[DFT (r2SCAN)] Na3MoN3 (Cc): bulk modulus B0 = 58 GPa
[DFT (r2SCAN)] orthorhombic TaIr2 (Cmcm, #63): bulk modulus B0 = 302 GPa